Relaxed structures from a DFT study of a Si vacancy near the interface of ZrO2/SiO2 on Si(001)

They can include metastable forms and reference structures, such as a clean host or a free molecule. Learned potentials proposed many of the starting structures, and made any amorphous part.

A periodic cell (H4O130Si121Zr33, charge -4), relaxed in r2SCAN:
288
Lattice="10.8885 0 0 0 10.8885 0 1.0815 -0.3679 38.1182" pbc="T T T"
O 2.926 8.229 0.021
O 2.808 2.704 0.183
O 8.252 8.074 0.227
Si 9.396 9.228 0.337
Si 4.001 3.81 0.358
Si 1.55 1.703 0.469
Si 1.924 7.007 0.451
Si 4.029 9.346 0.503
Si 7.451 1.745 0.639
Si 7.131 6.94 0.553
Si 9.117 3.53 0.676
Si 0.144 8.095 1.64
Si 2.759 0.017 1.687
Si 5.611 2.695 1.744
Si 2.989 5.431 1.776
Si 5.569 8.152 1.817
Si 8.405 10.848 1.804
Si 10.938 2.72 1.906
Si 8.235 5.343 1.853
Si 4.216 1.28 3.095
Si 1.514 4.122 3.114
Si 9.654 6.757 3.123
Si 1.459 9.488 3.06
Si 6.875 4.045 3.222
Si 4.287 6.766 3.213
Si 6.953 9.511 3.167
Si 9.732 1.248 3.251
Si 2.879 2.705 4.428
Si 8.298 2.643 4.51
Si 0.166 5.454 4.488
Si 2.853 8.177 4.452
Si 5.608 5.411 4.602
Si 8.221 8.08 4.57
Si 0.184 10.788 4.565
Si 5.522 10.764 4.562
Si 1.555 1.35 5.824
Si 9.702 4.049 5.816
Si 1.546 6.791 5.821
Si 6.924 1.285 5.851
Si 4.185 4.06 5.851
Si 9.65 9.447 5.873
Si 4.224 9.31 6.019
Si 6.796 6.766 6.098
Si 2.925 0.014 7.172
Si 0.222 2.739 7.179
Si 5.623 2.728 7.172
Si 8.378 5.415 7.198
Si 3.097 5.66 7.187
Si 11.09 8.141 7.194
Si 8.241 10.77 7.219
Si 4.971 7.504 7.853
Si 1.667 4.202 8.441
Si 9.691 1.321 8.479
Si 4.321 1.359 8.549
Si 7.012 4.066 8.548
Si 6.829 9.336 8.523
Si 1.575 9.535 8.522
Si 9.74 6.797 8.565
Si 3.202 8.23 9.623
Si 5.689 5.664 9.658
Si 11.075 -0.002 9.841
Si 3 2.838 9.821
Si 5.748 0.027 9.887
Si 8.389 2.704 9.87
Si 0.287 5.466 9.868
Si 8.379 8.2 9.898
Si 1.605 1.415 11.054
Si 4.415 4.236 11.147
Si 1.766 6.878 11.071
Si 9.75 4.101 11.185
Si 7.038 6.798 11.218
Si 4.381 9.56 11.192
Si 7.073 1.371 11.297
Si 9.752 9.543 11.267
Si 2.999 0.113 12.394
Si 11.116 2.675 12.435
Si 11.232 8.183 12.498
Si 5.722 2.805 12.595
Si 8.399 5.471 12.576
Si 3.042 5.556 12.552
Si 5.729 8.191 12.612
Si 8.381 -0.03 12.702
Si 1.608 4.075 13.683
Si 1.715 9.624 13.745
Si 9.838 1.338 13.93
Si 4.335 1.363 13.885
Si 9.832 6.833 13.885
Si 7.062 4.133 14.029
Si 4.312 6.941 14.049
Si 7.053 9.489 14.145
Si 2.687 2.542 15.052
Si 11.004 5.196 15.054
Si 0.61 0.198 15.171
Si 8.78 2.981 15.188
Si 3.338 8.807 15.219
Si 5.149 10.445 15.207
Si 5.91 5.784 15.32
Si 8.322 7.856 15.429
O 1.627 1.411 15.586
O 9.905 4.099 15.662
O 7.148 6.766 15.752
H 0.9 5.809 16.15
O 3.106 3.32 16.421
O 8.244 2.203 16.529
H 5.415 0.005 16.607
O 11.272 10.293 16.598
O 2.56 8.698 16.699
O 5.184 5.456 16.752
O 8.996 8.097 16.922
Si 1.354 9.395 17.564
O 6.536 3.578 17.882
Si 7.91 2.73 18.022
Si 2.638 3.365 17.972
O 10.106 5.915 17.981
O 1.118 3.976 18.088
Si 5.365 4.663 18.143
Si 9.854 7.507 18.181
O 11.29 8.257 18.218
O 9.273 3.485 18.516
O 2.702 1.893 18.603
O 3.879 4.205 18.635
Si 10.556 4.503 18.664
O 2.032 10.265 18.744
O 7.466 1.525 18.979
O 5.977 5.559 19.346
Si 2.154 0.756 19.616
O 9.046 7.719 19.598
O 6.696 10.063 19.944
O 0.65 1.239 20.01
Si 7.597 0.512 20.227
O 10.781 4.761 20.231
O 9.2 0.223 20.315
O 3.034 0.592 20.934
Si 6.427 5.182 20.865
Si 10.388 0.992 21.091
O 7.88 4.553 21.123
Si 9.269 7.982 21.198
Zr 6.021 8.804 21.321
O 5.352 4.137 21.511
O 10.508 8.89 21.472
O 6.399 6.656 21.561
O 7.225 1.13 21.657
O 3.357 5.717 21.825
O 10.02 2.393 21.878
Zr 9.807 4.45 21.883
O 4.161 8.213 21.964
O 7.935 8.598 22.004
O 9.379 6.598 22.091
O 2.893 3.147 22.206
Si 3.979 4.31 22.326
O 1.577 7.599 22.254
O 10.848 0.194 22.427
Si 3.059 7.145 22.486
O 5.463 10.241 22.599
Zr 3.221 1.103 22.944
O 11.34 4.79 23.209
Zr 0.706 9.193 23.154
O 2.565 9.923 23.345
Zr 7.638 6.641 23.375
O 5.106 1.979 23.474
Zr 6.684 0.832 23.566
O 1.47 1.781 23.72
O 8.419 2.05 24.05
O 3.983 4.483 24.001
O 8.892 4.887 23.998
O 6.508 5.04 23.951
Zr 10.399 1.504 24.057
O 5.925 7.627 24.102
O 3.379 7.175 24.15
Zr 4.449 9.207 24.17
Zr 1.918 3.695 24.291
Zr 10.492 5.989 24.813
O 8.752 7.479 24.846
O 11.484 7.826 24.752
O 10.638 10.579 24.872
O 3.729 0.383 25.043
O 6.218 10.15 24.961
Zr 7.526 3.627 25.141
Zr 5.07 5.972 25.112
O 10.952 3.086 25.376
Zr 4.468 2.353 25.535
O 6.589 1.7 25.601
O 1.417 5.486 25.591
O 2.644 3.036 26.129
O 5.638 4.101 26.135
Zr 2.151 7.341 26.132
O 3.726 8.813 26.099
O 6.698 6.367 26.47
O 8.547 9.817 26.614
O 9.797 6.042 26.707
O 3.787 6.08 26.673
Zr 6.708 -0.144 26.83
Zr 8.299 7.659 26.847
Zr 10.485 10.392 26.919
Zr 3.063 10.568 26.946
O 1.43 0.799 27.009
O 1.297 9.151 26.999
O 8.011 3.79 27.054
O 9.889 1.458 27.182
Zr 0.905 2.756 27.27
O 4.726 0.896 27.436
O 6.449 8.897 27.711
Zr 6.488 4.955 28.017
O 9.997 8.054 28.081
O 1.857 6.883 28.204
O 7.246 1.164 28.338
O 10.362 3.962 28.366
Zr 8.865 2.51 28.541
O 2.177 3.844 28.517
O 4.857 3.764 28.662
Zr 3.363 5.503 28.657
O 8.043 6.237 28.678
Zr 9.971 5.931 28.84
O 5.21 6.453 29.022
O 2.828 9.706 28.97
Zr 0.872 8.572 29.116
O 10.619 10.374 29.064
Zr 5.543 1.904 29.294
Zr 5.757 8.394 29.537
O 0.856 1.919 29.555
O 7.264 3.497 29.562
O 5.375 10.552 29.868
O 3.667 1.539 30.025
O 11.009 7.046 30.279
Zr 2.317 3.016 30.38
O 9.213 1.886 30.472
O 2.864 5.181 30.574
O 7.371 8.262 30.562
Zr 3.54 10.385 30.676
Zr 10.867 0.529 30.769
O 9.515 4.67 30.97
O 4.399 8.521 31.108
O 1.02 9.422 31.06
O 5.815 2.516 31.43
Zr 7.884 3.265 31.56
O 1.931 0.928 31.817
O 1.03 3.728 31.889
Si 7.68 8.451 32.131
Si 10.547 4.542 32.188
O 3.501 3.426 32.265
O 7.039 4.967 32.273
Zr 11.149 7.952 32.325
O 9.148 7.914 32.41
O 9.849 0.075 32.48
O 2.384 7.265 32.482
O 7.409 9.992 32.529
Si 4.82 2.632 32.712
Zr 2.498 5.224 32.665
O 7.806 1.742 32.847
O 11.196 5.881 32.812
O 3.165 9.884 32.938
O 6.498 7.62 32.966
Si 8.381 0.27 33.129
O 4.237 1.163 33.117
Si 2.723 0.529 33.195
O 4.714 5.979 33.187
Zr 4.049 8.015 33.182
O 9.77 3.637 33.328
Si 6.359 5.971 33.301
O 5.417 3.334 34.069
O 11.149 8.75 34.166
O 1.89 0.824 34.516
O 2.398 5.229 34.639
O 7.168 5.848 34.715
O 8.25 0.084 34.755
Si 9.97 3.464 34.974
O 3.386 7.633 35.055
O 11.494 2.913 35.328
O 8.78 2.517 35.491
O 9.606 4.928 35.55
O 9.214 7.476 35.467
O 3.467 2.551 35.56
Si 5.096 2.801 35.595
Si 10.708 8.154 35.593
O 6.186 1.573 35.723
Si 1.935 1.969 35.672
Si 8.444 6.069 35.708
Si 2.404 6.472 35.673
Si 7.799 1.249 35.782
O 11.782 6.999 35.946
O 5.423 3.772 36.867
O 10.748 9.211 36.857
O 1.841 1.246 37.118
O 2.802 5.88 37.135
O 7.79 5.994 37.191
O 8.127 0.765 37.277
H 5.752 9.537 37.396
H 10.672 3.555 37.452

A periodic cell (H4O130Si121Zr33, charge -3, net moment 1 μB), relaxed in r2SCAN:
288
Lattice="10.8885 0 0 0 10.8885 0 1.0815 -0.3679 38.1182" pbc="T T T"
O 3.048 8.345 -0.001
O 2.904 2.791 0.15
O 8.354 8.166 0.218
Si 4.077 3.923 0.329
Si 9.497 9.322 0.324
Si 2.046 7.126 0.446
Si 1.646 1.802 0.484
Si 4.141 9.462 0.515
Si 7.551 1.86 0.629
Si 7.257 7.016 0.573
Si 9.235 3.639 0.683
Si 0.282 8.212 1.612
Si 2.875 0.144 1.722
Si 5.716 2.85 1.707
Si 8.52 0.074 1.767
Si 3.071 5.525 1.776
Si 5.666 8.228 1.806
Si 0.167 2.836 1.934
Si 8.395 5.451 1.895
Si 4.311 1.506 3.098
Si 9.894 6.848 3.122
Si 1.569 9.593 3.069
Si 7.069 9.616 3.091
Si 9.832 1.344 3.244
Si 1.625 4.232 3.177
Si 6.978 4.157 3.221
Si 4.377 6.846 3.211
Si 5.66 0.071 4.426
Si 8.437 8.208 4.416
Si 8.408 2.754 4.501
Si 2.927 8.235 4.46
Si 0.296 0.013 4.565
Si 3.012 2.91 4.569
Si 5.685 5.493 4.609
Si 0.376 5.586 4.621
Si 7.021 1.386 5.812
Si 9.805 4.146 5.836
Si 7.07 6.9 5.847
Si 9.751 9.539 5.83
Si 4.337 9.561 5.8
Si 1.65 1.45 5.859
Si 4.3 4.325 6.094
Si 1.808 6.892 6.054
Si 2.957 0.014 7.185
Si 8.347 -0.014 7.157
Si 5.657 2.729 7.159
Si 0.312 2.84 7.226
Si 8.383 5.46 7.188
Si 5.482 8.018 7.187
Si 11.087 8.172 7.177
Si 3.517 6.085 7.852
Si 6.937 9.453 8.448
Si 4.31 1.376 8.545
Si 9.738 1.385 8.476
Si 6.996 4.062 8.531
Si 1.743 4.301 8.516
Si 1.543 9.524 8.52
Si 9.745 6.793 8.561
Si 5.386 5.373 9.639
Si 2.869 7.913 9.613
Si 11.01 -0.046 9.837
Si 5.646 -0.062 9.85
Si 8.325 2.66 9.864
Si 2.911 2.756 9.857
Si 11.072 5.385 9.91
Si 8.285 8.12 9.859
Si 4.26 9.343 11.041
Si 1.524 1.328 11.077
Si 6.814 6.705 11.076
Si 9.647 4.027 11.21
Si 1.535 6.791 11.209
Si 9.644 9.48 11.245
Si 6.981 1.287 11.27
Si 4.306 4.042 11.261
Si 2.915 -0.066 12.319
Si 11.034 2.601 12.454
Si 8.207 5.395 12.498
Si 2.928 5.458 12.576
Si 5.605 8.089 12.562
Si 11.047 8.122 12.571
Si 8.284 -0.099 12.685
Si 5.628 2.649 12.654
Si 1.51 3.994 13.722
Si 1.614 9.539 13.752
Si 4.219 1.191 13.864
Si 9.74 1.258 13.932
Si 9.632 6.738 13.861
Si 6.954 4.052 14.026
Si 4.206 6.847 14.037
Si 6.944 9.392 14.104
Si 2.6 2.437 15.048
Si 10.868 5.136 15.025
Si 0.521 0.131 15.173
Si 8.687 2.916 15.179
Si 3.237 8.702 15.216
Si 5.05 10.316 15.205
Si 5.801 5.704 15.316
Si 8.196 7.767 15.432
O 1.516 1.35 15.624
O 9.802 4.032 15.681
O 7.013 6.699 15.79
H 0.728 5.826 16.104
O 3.082 3.206 16.411
O 8.151 2.147 16.53
H 5.334 -0.125 16.602
O 11.185 10.213 16.599
O 2.474 8.61 16.712
O 5.079 5.366 16.751
O 8.898 8.015 16.924
Si 1.27 9.319 17.558
O 6.49 3.542 17.928
Si 7.858 2.681 18.022
Si 2.593 3.291 17.95
O 10.031 5.853 18.007
O 1.073 3.911 18.063
Si 5.295 4.608 18.148
Si 9.77 7.447 18.177
O 11.203 8.195 18.232
O 9.235 3.411 18.521
O 2.66 1.823 18.604
O 3.817 4.128 18.648
Si 10.514 4.435 18.644
O 1.944 10.195 18.749
O 7.431 1.478 18.991
O 5.894 5.529 19.348
Si 2.077 0.693 19.589
O 8.985 7.684 19.615
O 0.588 1.218 19.989
O 6.654 10.041 19.981
O 10.753 4.684 20.221
Si 7.549 0.497 20.254
O 9.145 0.196 20.397
Si 6.383 5.153 20.849
O 2.95 0.532 20.933
Si 10.362 0.974 21.106
O 7.843 4.526 21.105
Si 9.221 7.957 21.204
Zr 5.983 8.769 21.33
O 5.321 4.104 21.52
O 10.441 8.882 21.514
O 6.365 6.622 21.561
O 7.146 1.138 21.671
O 3.307 5.687 21.819
O 9.999 2.368 21.912
Zr 9.76 4.428 21.854
O 4.126 8.185 21.966
O 7.887 8.56 22.028
O 9.347 6.567 22.093
O 2.871 3.106 22.23
Si 3.947 4.288 22.32
O 1.54 7.58 22.258
O 10.911 0.201 22.425
Si 3.022 7.119 22.484
O 5.403 10.234 22.61
Zr 3.184 1.034 22.886
O 11.308 4.763 23.21
Zr 0.674 9.172 23.163
O 2.547 9.9 23.346
Zr 7.604 6.61 23.374
O 5.027 1.947 23.523
Zr 6.643 0.812 23.576
O 1.522 1.761 23.782
O 6.476 5.004 23.945
O 3.926 4.472 23.992
O 8.864 4.861 24.002
Zr 10.402 1.492 24.06
O 8.409 2 24.07
O 3.351 7.15 24.148
O 5.895 7.601 24.104
Zr 4.43 9.175 24.18
Zr 1.865 3.736 24.273
Zr 10.447 5.986 24.817
O 8.726 7.455 24.844
O 11.457 7.813 24.763
O 10.621 10.567 24.867
O 6.207 10.13 24.968
O 3.708 0.344 25.057
Zr 7.515 3.604 25.142
Zr 5.046 5.939 25.113
O 10.954 3.07 25.366
O 6.571 1.682 25.602
Zr 4.479 2.287 25.615
O 1.39 5.465 25.569
O 2.644 3.029 26.089
O 5.611 4.053 26.119
Zr 2.131 7.317 26.134
O 3.708 8.782 26.104
O 6.689 6.328 26.458
O 8.544 9.804 26.612
O 9.787 6.029 26.707
O 3.764 6.051 26.663
Zr 6.715 -0.174 26.847
Zr 8.289 7.636 26.855
Zr 10.478 10.385 26.928
O 1.436 0.785 27.002
O 8.007 3.776 27.045
O 1.288 9.137 26.997
Zr 3.043 10.526 26.967
O 9.898 1.451 27.179
Zr 0.918 2.743 27.279
O 4.706 0.892 27.418
O 6.45 8.87 27.702
Zr 6.493 4.94 28.027
O 9.989 8.04 28.082
O 1.851 6.868 28.197
O 7.245 1.163 28.324
O 10.372 3.956 28.351
Zr 8.876 2.505 28.547
O 2.207 3.822 28.502
O 4.874 3.741 28.663
Zr 3.365 5.498 28.666
O 8.039 6.234 28.675
Zr 9.973 5.923 28.861
O 5.218 6.439 29.013
O 2.828 9.695 28.97
Zr 0.868 8.566 29.122
O 10.622 10.369 29.063
Zr 5.568 1.901 29.332
O 0.88 1.913 29.546
O 7.291 3.503 29.565
Zr 5.778 8.38 29.552
O 5.388 10.545 29.844
O 3.689 1.533 30.033
O 11.022 7.042 30.273
Zr 2.336 3.014 30.389
O 9.237 1.89 30.466
O 2.869 5.176 30.567
O 7.398 8.275 30.567
Zr 3.551 10.381 30.68
Zr 10.889 0.53 30.778
O 9.556 4.687 30.944
O 4.419 8.52 31.092
O 1.04 9.426 31.053
O 5.844 2.526 31.425
Zr 7.917 3.285 31.577
O 1.95 0.937 31.822
O 1.059 3.729 31.889
Si 7.718 8.465 32.138
Si 10.581 4.556 32.173
O 3.534 3.438 32.256
O 7.086 4.986 32.289
Zr 11.191 7.958 32.343
O 9.188 7.93 32.404
O 9.878 0.1 32.488
O 2.429 7.265 32.476
O 7.447 10.006 32.536
Si 4.85 2.643 32.714
Zr 2.533 5.23 32.688
O 7.829 1.756 32.838
O 11.234 5.888 32.804
O 3.195 9.896 32.915
O 6.534 7.635 32.969
Si 8.409 0.289 33.144
O 4.269 1.171 33.105
Si 2.755 0.539 33.201
O 4.759 5.992 33.203
Zr 4.093 8.025 33.188
O 9.788 3.656 33.302
Si 6.407 5.987 33.328
O 5.464 3.354 34.051
O 11.205 8.774 34.156
O 1.945 0.836 34.535
O 2.441 5.274 34.653
O 7.224 5.885 34.737
O 8.275 0.123 34.767
Si 10.014 3.496 34.958
O 3.423 7.684 35.04
O 11.537 2.934 35.296
O 3.51 2.599 35.532
O 8.812 2.566 35.466
O 9.674 4.97 35.514
O 9.272 7.52 35.463
Si 5.139 2.854 35.593
Si 10.764 8.198 35.6
O 6.226 1.624 35.737
Si 1.985 2.004 35.677
Si 8.515 6.107 35.721
Si 2.455 6.523 35.686
Si 7.839 1.301 35.793
O 11.832 7.038 35.952
O 5.472 3.868 36.822
O 10.83 9.282 36.83
O 1.908 1.321 37.14
O 2.905 5.974 37.14
O 7.913 6.027 37.221
O 8.201 0.847 37.284
H 5.866 9.673 37.419
H 10.789 3.681 37.459

A periodic cell (H4O130Si121Zr33, charge -2), relaxed in r2SCAN:
288
Lattice="10.8885 0 0 0 10.8885 0 1.0815 -0.3679 38.1182" pbc="T T T"
O 2.898 2.682 0.143
O 8.373 8.074 0.213
Si 4.074 3.808 0.341
Si 9.508 9.238 0.337
Si 2.048 7.01 0.44
Si 1.636 1.693 0.466
Si 4.146 9.339 0.479
Si 7.545 1.77 0.627
Si 7.256 6.941 0.564
Si 9.215 3.548 0.662
Si 0.294 8.111 1.614
Si 2.867 0.003 1.674
Si 5.705 2.731 1.723
Si 8.514 -0.013 1.77
Si 3.072 5.419 1.777
Si 5.679 8.155 1.808
Si 0.145 2.735 1.897
Si 8.367 5.358 1.87
Si 4.31 1.311 3.059
Si 1.603 4.114 3.133
Si 9.86 6.756 3.09
Si 1.585 9.485 3.084
Si 7.079 9.534 3.115
Si 9.824 1.265 3.241
Si 6.956 4.081 3.213
Si 4.383 6.764 3.196
Si 2.963 2.691 4.437
Si 8.454 8.133 4.432
Si 8.383 2.68 4.483
Si 2.966 8.139 4.493
Si 0.293 10.805 4.549
Si 5.658 10.825 4.49
Si 5.68 5.433 4.611
Si 0.318 5.463 4.553
Si 7.017 1.329 5.822
Si 9.772 4.062 5.818
Si 1.646 1.32 5.857
Si 4.258 4.047 5.865
Si 7.092 6.833 5.868
Si 4.362 9.408 5.931
Si 9.792 9.459 5.861
Si 1.72 6.768 5.959
Si 2.996 -0.043 7.231
Si 8.39 -0.028 7.152
Si 0.238 2.705 7.175
Si 5.671 2.714 7.165
Si 8.406 5.42 7.192
Si 0.271 8.114 7.232
Si 3.153 5.457 7.394
Si 5.676 7.972 7.385
Si 9.69 1.385 8.502
Si 1.578 4.117 8.504
Si 6.795 4.289 8.496
Si 7.03 9.537 8.518
Si 4.316 1.393 8.565
Si 9.731 6.809 8.577
Si 1.676 9.423 8.59
Si 4.97 6.163 9.213
Si 11.067 -0.034 9.847
Si 8.232 2.817 9.815
Si 5.685 0.021 9.892
Si 2.94 2.812 9.877
Si 11.104 5.454 9.905
Si 3.145 7.985 9.924
Si 8.338 8.192 9.918
Si 6.72 6.853 11.009
Si 1.515 1.419 11.082
Si 4.297 4.354 11.079
Si 9.611 4.133 11.175
Si 4.311 9.561 11.237
Si 6.977 1.43 11.277
Si 1.562 6.861 11.256
Si 9.67 9.578 11.278
Si 2.902 0.125 12.409
Si 10.993 2.705 12.431
Si 8.157 5.533 12.425
Si 5.581 2.871 12.532
Si 2.918 5.529 12.621
Si 5.666 8.223 12.638
Si 11.052 8.213 12.587
Si 8.285 0.025 12.697
Si 1.459 4.083 13.73
Si 9.586 6.847 13.839
Si 1.616 9.637 13.763
Si 4.231 1.41 13.867
Si 9.74 1.373 13.946
Si 6.939 4.18 13.961
Si 4.216 6.958 14.05
Si 6.961 9.542 14.165
Si 10.809 5.24 15.012
Si 2.574 2.556 15.06
Si 0.522 0.228 15.178
Si 8.642 3.032 15.158
Si 3.254 8.824 15.215
Si 5.044 10.492 15.204
Si 5.815 5.806 15.306
Si 8.185 7.887 15.449
O 1.549 1.415 15.652
O 9.74 4.151 15.694
O 7.008 6.811 15.811
H 0.662 5.939 16.093
O 3.045 3.345 16.419
O 8.067 2.284 16.509
H 5.294 0.049 16.611
O 11.161 10.297 16.598
O 5.123 5.391 16.74
O 2.47 8.698 16.704
O 8.89 8.12 16.948
Si 1.257 9.397 17.534
Si 7.832 2.751 18.028
Si 2.564 3.417 17.95
O 9.996 5.952 18.041
O 6.43 3.558 18.067
O 1.039 4.015 18.067
Si 5.276 4.683 18.161
Si 9.76 7.549 18.191
O 11.201 8.284 18.246
O 9.205 3.498 18.519
O 2.638 1.946 18.608
Si 10.478 4.523 18.637
O 3.78 4.255 18.663
O 1.938 10.286 18.718
O 7.513 1.496 18.983
O 5.878 5.637 19.342
Si 2.042 0.785 19.532
O 8.988 7.795 19.646
O 11.434 1.284 19.947
O 6.641 10.12 20.025
O 10.724 4.742 20.226
Si 7.533 0.58 20.291
O 9.112 0.247 20.542
Si 6.363 5.221 20.831
O 2.926 0.596 20.881
Si 10.385 1.034 21.121
O 7.819 4.581 21.098
Si 9.19 8.025 21.239
Zr 5.967 8.824 21.334
O 5.296 4.164 21.489
O 6.348 6.674 21.576
O 10.377 8.968 21.622
O 7.053 1.258 21.676
O 3.263 5.762 21.749
Zr 9.724 4.484 21.837
O 10.022 2.42 21.95
O 4.122 8.243 21.981
O 9.322 6.618 22.102
O 7.847 8.608 22.066
O 2.86 3.154 22.207
Si 3.909 4.367 22.257
O 1.531 7.66 22.256
O 11.059 0.293 22.405
Si 3.008 7.177 22.472
O 5.35 10.314 22.624
Zr 3.162 1.028 22.795
O 11.301 4.819 23.201
Zr 0.675 9.228 23.197
Zr 7.582 6.642 23.384
O 2.571 9.964 23.361
Zr 6.591 0.872 23.583
O 4.898 1.966 23.661
O 1.622 1.811 23.822
O 3.873 4.583 23.917
O 6.47 5.017 23.928
Zr 10.438 1.546 24.042
O 8.861 4.882 24.001
O 8.418 2.002 24.08
O 3.337 7.193 24.139
O 5.886 7.623 24.136
Zr 1.861 3.83 24.222
Zr 4.435 9.21 24.216
Zr 10.429 6.025 24.817
O 11.461 7.842 24.783
O 10.646 10.612 24.842
O 8.727 7.464 24.859
O 6.258 10.153 24.949
Zr 7.526 3.627 25.139
Zr 5.035 5.94 25.096
O 3.739 0.306 25.18
O 10.992 3.095 25.338
O 6.592 1.684 25.629
O 1.386 5.474 25.556
Zr 4.538 2.202 25.815
O 2.714 3.036 25.993
O 5.6 4.019 26.066
Zr 2.141 7.309 26.138
O 3.734 8.745 26.139
O 6.711 6.277 26.449
O 3.761 6.018 26.645
O 8.606 9.774 26.621
O 9.788 6.006 26.704
Zr 6.797 -0.22 26.849
Zr 8.306 7.597 26.878
Zr 10.526 10.411 26.919
O 1.492 0.788 27.006
O 8.014 3.749 27.047
O 1.303 9.129 27.014
Zr 3.057 10.46 27.035
O 9.945 1.466 27.152
Zr 0.954 2.739 27.245
O 4.749 0.879 27.472
O 6.492 8.837 27.697
Zr 6.516 4.908 28.029
O 9.993 7.969 28.13
O 1.876 6.849 28.197
O 7.298 1.129 28.316
O 10.414 3.936 28.332
O 2.27 3.755 28.457
Zr 8.919 2.485 28.561
O 4.919 3.671 28.618
Zr 3.374 5.467 28.654
O 8.041 6.193 28.687
Zr 9.981 5.886 28.891
O 5.225 6.396 29
O 2.836 9.655 29.021
O 10.634 10.346 29.037
Zr 0.859 8.527 29.145
Zr 5.628 1.863 29.367
O 0.886 1.886 29.538
O 7.322 3.463 29.572
Zr 5.801 8.333 29.559
O 5.436 10.504 29.848
O 3.73 1.497 30.032
O 11.056 6.977 30.284
Zr 2.354 2.962 30.376
O 9.254 1.851 30.468
O 2.874 5.112 30.54
O 7.414 8.208 30.571
Zr 3.612 10.351 30.704
Zr 10.905 0.488 30.782
O 9.578 4.645 30.932
O 4.458 8.479 31.096
O 0.985 9.382 31.064
O 5.866 2.492 31.433
Zr 7.942 3.244 31.6
O 1.968 0.886 31.8
O 1.074 3.677 31.88
Si 7.727 8.41 32.145
O 3.547 3.39 32.243
Si 10.599 4.504 32.168
O 7.096 4.946 32.279
O 9.194 7.868 32.411
Zr 11.195 7.906 32.368
O 9.891 0.066 32.485
O 2.442 7.217 32.464
O 7.464 9.956 32.517
Si 4.859 2.596 32.716
Zr 2.546 5.18 32.682
O 7.833 1.702 32.836
O 11.248 5.832 32.808
O 3.2 9.843 32.903
O 6.538 7.589 32.976
Si 8.42 0.237 33.141
O 4.277 1.113 33.074
Si 2.759 0.489 33.19
O 4.764 5.94 33.188
Zr 4.097 7.97 33.206
O 9.787 3.601 33.283
Si 6.411 5.938 33.324
O 5.464 3.3 34.055
O 11.21 8.726 34.169
O 1.938 0.782 34.512
O 2.447 5.203 34.636
O 7.223 5.827 34.73
O 8.283 0.057 34.758
Si 10.011 3.433 34.95
O 3.424 7.605 35.043
O 11.536 2.874 35.28
O 8.808 2.5 35.449
O 3.509 2.53 35.519
O 9.669 4.909 35.497
O 9.274 7.461 35.455
Si 5.139 2.78 35.596
Si 10.766 8.135 35.61
O 6.223 1.547 35.713
Si 1.981 1.94 35.666
Si 8.515 6.049 35.714
Si 2.451 6.44 35.687
Si 7.838 1.232 35.785
O 11.83 6.963 35.936
O 5.474 3.774 36.837
O 10.843 9.208 36.843
O 1.903 1.236 37.115
O 2.882 5.864 37.132
O 7.903 5.969 37.207
O 8.191 0.776 37.274
H 10.752 3.591 37.433
H 5.871 9.546 37.38
O 4.159 7.828 38.089
